DFT results

1. Ti2FeCoSb2 [R3m]: r²SCAN (remark: doubtful) minimum optical phonon frequency ω_min at the Γ point (imaginary modes negative) 118.4 cm⁻¹
2. V5Cr4Ni [P4/mmm]: GGA-PBEsol minimum optical phonon frequency ω_min at the Γ point (imaginary modes negative) 38.27 cm⁻¹
3. La2YNi [Pnma]: GGA-PBEsol minimum optical phonon frequency ω_min at the Γ point (imaginary modes negative) 41.57 cm⁻¹
4. KNaCdSnS4 [I-4]: PET-OMat-S+D3(BJ) (machine-learned potential) minimum optical phonon frequency ω_min at the Γ point (imaginary modes negative) 66.16 cm⁻¹
5. BaNi2Si [P63/mmc]: SevenNet-l3i5 (machine-learned potential) minimum optical phonon frequency ω_min at the Γ point (imaginary modes negative) 38.49 cm⁻¹
6. HfTaNb [I4mm]: GGA-PBEsol minimum optical phonon frequency ω_min at the Γ point (imaginary modes negative) 111.6 cm⁻¹
7. NiAg2Al4 [I4mm]: EAM (force field) minimum optical phonon frequency ω_min at the Γ point (imaginary modes negative) 53.57 cm⁻¹
8. Pb4SnSeTe4 [I4mm]: PET-OMat-S (machine-learned potential) minimum optical phonon frequency ω_min at the Γ point (imaginary modes negative) -38.76 cm⁻¹
9. CrRuIrGa [F-43m]: PET-OMat-S (machine-learned potential) (remark: not the ground state) minimum optical phonon frequency ω_min at the Γ point (imaginary modes negative) 181.2 cm⁻¹
10. Hf2InN [R3m]: GGA-PBEsol minimum optical phonon frequency ω_min at the Γ point (imaginary modes negative) 78.79 cm⁻¹
11. Nb2MoSe6 [C2/m]: rVV10 minimum optical phonon frequency ω_min at the Γ point (imaginary modes negative) 59.00 cm⁻¹
12. BaGaAl [P4/nmm]: GGA-PBEsol minimum optical phonon frequency ω_min at the Γ point (imaginary modes negative) 69.76 cm⁻¹
13. ZrPdSn [Pnma]: MACE-MPA-0 (machine-learned potential) (remark: doubtful: it relaxed to a cell whose proportions differ from the given one's by over 8%) minimum optical phonon frequency ω_min at the Γ point (imaginary modes negative) -34.88 cm⁻¹
14. Y4ScSe4 [I4/m]: SevenNet-l3i5 (machine-learned potential) minimum optical phonon frequency ω_min at the Γ point (imaginary modes negative) 44.58 cm⁻¹
15. Zn6S5Te [C2]: PET-OMAD-S (machine-learned potential) minimum optical phonon frequency ω_min at the Γ point (imaginary modes negative) 69.92 cm⁻¹
16. CoPtNi3 [R3m]: EAM (force field) minimum optical phonon frequency ω_min at the Γ point (imaginary modes negative) 57.82 cm⁻¹
17. BaSr2In3 [P4/mmm]: GGA-PBEsol minimum optical phonon frequency ω_min at the Γ point (imaginary modes negative) 55.73 cm⁻¹
18. Pd6NiAl2 [Fmmm]: PET-OMat-S (machine-learned potential) minimum optical phonon frequency ω_min at the Γ point (imaginary modes negative) 94.00 cm⁻¹
19. Ag3InSn2 [Cmcm]: GGA-PBEsol minimum optical phonon frequency ω_min at the Γ point (imaginary modes negative) 32.98 cm⁻¹
20. YBiO4 [C2/c]: GGA-PBEsol minimum optical phonon frequency ω_min at the Γ point (imaginary modes negative) 99.22 cm⁻¹
21. Zr4GeC2As [P-6m2]: PET-OMat-S (machine-learned potential) minimum optical phonon frequency ω_min at the Γ point (imaginary modes negative) 86.84 cm⁻¹
22. BaFeCoP2 [I-4m2]: PET-OMat-S (machine-learned potential) minimum optical phonon frequency ω_min at the Γ point (imaginary modes negative) 101.1 cm⁻¹
23. La4Ag2O [I4/mmm]: MACE-MPA-0 (machine-learned potential) minimum optical phonon frequency ω_min at the Γ point (imaginary modes negative) 39.25 cm⁻¹
24. LaPtSbO6 [P312]: GGA-PBEsol minimum optical phonon frequency ω_min at the Γ point (imaginary modes negative) 118.6 cm⁻¹
25. YAgAl [P-62m]: GGA-PBEsol minimum optical phonon frequency ω_min at the Γ point (imaginary modes negative) 93.09 cm⁻¹
26. Ta2W9Mo [P-3m1]: PET-MAD-S 1.6 (machine-learned potential) minimum optical phonon frequency ω_min at the Γ point (imaginary modes negative) 72.05 cm⁻¹
27. TaCu2 [P6/mmm]: EAM (force field) minimum optical phonon frequency ω_min at the Γ point (imaginary modes negative) -27.84 cm⁻¹
28. HgAsP [R3m]: r²SCAN minimum optical phonon frequency ω_min at the Γ point (imaginary modes negative) 18.55 cm⁻¹
29. TiCuGeSi [P4/nmm]: GGA-PBEsol minimum optical phonon frequency ω_min at the Γ point (imaginary modes negative) 129.5 cm⁻¹
30. CoPdNi2 [I-4m2]: EAM (force field) minimum optical phonon frequency ω_min at the Γ point (imaginary modes negative) 161.0 cm⁻¹
31. Ru2AlP [Cmcm]: GGA-PBEsol minimum optical phonon frequency ω_min at the Γ point (imaginary modes negative) 90.21 cm⁻¹
32. PbN3Br [Pnma]: GGA-PBEsol minimum optical phonon frequency ω_min at the Γ point (imaginary modes negative) 28.20 cm⁻¹